Task: estimate the HSE12s result for WTi$_{3}$C$_{4}$ [I4/mmm, no. 139].
Answer: density of states within about 0.2 eV of the Fermi level 0.228 states/eV per atom

Q: What does r2SCAN+D4 give for a neutral C vacancy defect (site 1 of 2) in C$_{3}$N [Cmmm, no. 65] (32-atom cell, C-rich)?
A: The defect formation energy is 7.96 eV.